When monoclinic EuK2GeSe5 (P21/c) is calculated with r2SCAN+D4, the spin moment of Eu is 6.83 μB.
We ran r2SCAN+D3 on tetragonal EuLi2GeS4 (I-42m) and found that its spin moment of Eu is 6.86 μB.
When cubic europium (Eu) (Im-3m) is calculated with LAK, the spin moment of Eu is 7.56 μB. In experiments on Eu (phase not stated), the ordered moment is 5.9 μB (for Eu, 4.2 K, neutron diffraction).
We ran BLYP on monoclinic EuKSiS4 (P21) and found that its spin moment of Eu is 6.41 μB.
We ran r2SCAN+rVV10 on EuSe2 (I4/mcm) and found that its spin moment of Eu is 6.79 μB.
We ran HSE06+D3 on EuB6 (Pm-3m) and found that its spin moment of Eu is 6.86 μB.
We ran HSE06+D3 on cubic europium monoxide (EuO) (Fm-3m) and found that its spin moment of Eu is 6.75 μB. In the lab, it shows an ordered moment of 6.9 μB (rock salt, for Eu).
We ran HSE on EuZnGeS4 (Fddd) and found that its spin moment of Eu is 6.94 μB.